DFT results

Calculations on wurtzite AlN:Mg,Zr (12.5 cation% Mg, 12.5 cation% Zr, dopants filling adjacent basal cation planes sequentially) (no applied stress, Al₃₆Mg₆Zr₆N₄₈ supercell, polarization reversed uniformly by way of the layered hexagonal phase) with DFT (r2SCAN) (remark: not checked against measurements) yield an energy barrier to polarisation reversal, ΔE_b of 184.8 meV per formula unit, an energy offset of the reversed-polarization state from the starting state, without dopant migration of 0.0 meV per formula unit and a ½ΔP on switching, c-axis component of 126.4 μC/cm².
Calculations on the antipolar Pbca phase of ZrO₂ with Mg and Ta substituted on 6.25% and 12.5% of the cation sites, respectively (σ = 0, single SQS configuration, Zr₂₆Ta₄Mg₂O₆₄) with HSE06 on r2SCAN+rVV10 geometries (remark: not checked against measurements) yield a ΔE relative to the polar Pca2_1 phase of -0.4 meV per formula unit.
With r2SCAN-D4//ωB97X-D3(BJ), we obtain for electron-impact ion-pair formation from gas-phase PH₂(NiPr₂) yielding PH₂⁻ and rearranged NiPr₂⁺ (remark: not checked against measurements) a thermodynamic threshold (T = 0 K) of 6.01 eV.
With ωB97M-V/C-PCM//B3LYP-D4, we obtain for the aqueous cleavage of the Si-P bond of SiF3-PH2 (a cluster model of phosphorus-doped silicon) by water (3 further explicit waters, in pure water, associative path) (remark: this method missed its lab check) a G_rel of the product complex (25 °C, reference: infinitely separated reactants) of -46.0 kJ/mol.
With DFT (r2SCAN), we obtain for Ni on Ga's site at the As core of the Lomer edge dislocation in GaAs in F-43m (Burgers vector 1/2⟨110⟩, line along ⟨110⟩, glide plane (001), core structure: 5/7 ring, one defect per 16.0 Å of line) (remark: this method missed its lab check in Si; may be much too strong, as the cell's other dislocations add to the shear; the clean dislocation would itself be charged; includes the potential of a charged line, which depends on the cell; the crystal between the cell's cores is strongly sheared) an E_b to the dislocation (q = -1, E_b > 0 attractive) of 0.77 eV.
With rev-vdW-DF2, we obtain for Al(N(CH₃)₂)(ads) on RuAl(110) terminated by a mixed Al/Ru layer a net Bader charge of the adsorbate of 1.01 e, an adsorption-induced work function shift Δφ for a surface area of 1.01 nm² per adsorbate of -0.33 eV and a highest harmonic vibrational frequency of the adsorbate of 2978 1/cm.
Calculations on the reaction SiHF3* → SiHF2* + F* on Rh(100) with r2SCAN+rVV10//rev-vdW-DF2 (remark: not checked against measurements) yield a reaction energy E_rxn, non-interacting separate adsorbates of 0.19 eV.
With DFT (r2SCAN), we obtain for Pd at the coincidence boundary between Cu (111) and Ti (0001) (A = 0.66 nm² per solute, coincidence lattice of 4:3 surface meshes, azimuthal rotation 30°, Ti strained by -0.6% and -0.6%) (remark: this method missed its lab check; an idealized interface, with no sites tried inside the Ti; the conductor would break within itself first) a Rice-Wang change in work of separation per solute atom, solute on the Cu fracture surface (negative if embrittling) of 0.19 eV and a change in work of separation per unit area (solute on the Cu fracture surface) of 0.05 J/m².
With DD-r2SCAN, we obtain for W on Al's site in α-Al2O3 in R-3c (net spin 0 μB at charge +3 and 1 μB at charge +2) (remark: a lower state was found; such values missed their lab check) a relaxation energy in charge state +3, from the equilibrium geometry of charge state +2 of 1.31 eV, a Huang–Rhys factor S for relaxation in charge state +3 from the geometry of charge state +2 of 16, an effective phonon energy at charge +3, +3/+2 configuration coordinate of 72 meV, a relaxation energy in charge state +2, from the equilibrium geometry of charge state +3 of 1.33 eV, a Huang–Rhys factor S for relaxation in charge state +2 from the geometry of charge state +3 of 17 and an effective phonon energy at charge +2, +3/+2 configuration coordinate of 71 meV.
Calculations on an O atom (bonded to 2 In and 1 Ga; 3.60 Å from the defect) at an O vacancy with one H 2.1 Å away (charge -1; as H on metal; the missing O was bonded to 2 In and 1 Ga; the metals nearest to the vacant site are Ga at 1.5 Å, In at 1.7 Å, In at 2.3 Å, Ga at 3.8 Å and In at 3.9 Å) in amorphous In-Ga-Zn-O (In:Ga:Zn = 2:1:1) with DFT (r2SCAN) (remark: not checked against measurements; a learned potential made the glass; metals trap two of the electrons, and in HSE06 such forms are almost never as stable as charge +1; without the cell's charged background, about 0.2 eV higher per unit of positive charge; with the core hole its sign may differ) yield an initial-state contribution to the O 1s binding energy shift from the average over O atoms in the defect-free film of 0.11 eV and an initial-state O 1s core-level binding energy shift relative to the same atom in the defect-free structure of 0.02 eV.
Calculations on a surface O atom (bonded to Si, and to W of the adsorbate; 0.1 Å above the adsorbate-free surface's top heavy atom) beside the adsorbed product of the step O-WF5* + AlMe3 → O-WMeF4* + AlMe2F (earlier: WF6 binds at O-H and loses F as HF) on SiO₂(101) (α-cristobalite, single SiOH: 4.9 nm⁻²) (surface coverage 0.61 nm⁻²) with r2SCAN on r2SCAN+rVV10 geometries (remark: the product may have lower forms) yield a Q_Bader of O (ground state) of -1.27 e and a Bader charge of O with the core hole (hole charge included) of -0.78 e.
With DFT (PBEsol), we obtain for an isolated Au atom adsorbed at the B-type ledge of Os(0001) (triangular microfacet geometry) (remark: the same calculation in r2SCAN+rVV10 missed its lab check on metal adatoms) an energy change on adsorbing a free atom at the step's foot (negative if bound) of -4.207 eV.
Calculations on the product complex of the gas-phase ligand exchange Ga(CH3)3 + BBr3 → Ga(CH3)2Br + BBr2CH3 (singlet) with PW6B95-D3(BJ)//ωB97X-D3(BJ) (remark: not checked against measurements) yield an enthalpy minus the summed enthalpies of the isolated reactants, all at 298 K of -148.8 kJ/mol.
Calculations on the Si adatom on the (100) surface of copper (Cu) in Fm3̄m (Si adsorbed at the step of unreconstructed (9 1̄ 1) (step line along [011], 11.4 Å terraces), one per 7.6 Å of step, bonded to 2 Cu of the step foot, 2 Cu of the terrace and 1 Cu of the step edge) with DFT (PBEsol) yield a height relative to the unrelaxed step edge of -0.28 Å, a Δx from the unrelaxed step edge (+x towards the lower terrace) of 2.43 Å and a nearest Si–Cu separation of 2.33 Å.
With DFT (r2SCAN), we obtain for V_Ga near the interface of Si₃N₄ on the polar faces of Al₀.₂₅Ga₀.₇₅N (in the Al₀.₂₅Ga₀.₇₅N layer, 3.2 Å from its metal-polar (0001) boundary with Si₃N₄ (interface 1)) (remark: one site in one model; the same calculation in HSE06 missed its lab check) a thermodynamic charge-state transition energy (0/-1) from the valence band top of Al₀.₂₅Ga₀.₇₅N of 1.12 eV, a thermodynamic charge-state transition energy (-1/-2) from the valence band top of Al₀.₂₅Ga₀.₇₅N of 1.44 eV and a thermodynamic charge-state transition energy (-2/-3) from the valence band top of Al₀.₂₅Ga₀.₇₅N of 1.90 eV.
Calculations on the band of the antisymmetric Hf-O stretch of OH bonded to two Hf (mixed with the Hf-F stretch of F bonded to Hf and W; one mode per cell) at the reacting site after the step O-H* + WF6 → O-WF5* + HF on hydroxylated (1̄11)-oriented monoclinic HfO₂ surface with 2.3 × 10¹⁴ terminal and 2.3 × 10¹⁴ bridging OH per cm² (lateral cell size 1.3 nm²) with rev-vdW-DF2 (remark: other bonds also changed, which the equation doesn't show; the product may have lower forms) yield an average bond length for the stretching mode of 2.151 Å.